Computed values

amorphous InGaZnO4 quenched at 3 K/ps, Zn atom (bonded to 4 O; 2.91 Å from the defect) at an O vacancy holding one H (charge +1; as H on metal; the missing O was bonded to 1 Ga and 3 Zn; nearest metals Ga at 1.8 Å, Zn at 1.9 Å, Zn at 2.9 Å, Zn at 3.1 Å and Ga at 3.3 Å); HSE06 on r2SCAN geometries (remark: such values missed their lab check; a learned potential made the glass; includes a lasting rearrangement of the glass; the sign means little, as η is near 1); quadrupole coupling C_Q of ⁶⁷Zn -24.2 MHz